Pt2V8O15 (C2/c), (10-2) surface by r2SCAN → surface energy 1.1 J/m2
LiAlTiO4 (No. 74), (013) surface plane by r2SCAN → surface energy 1.5 J/m2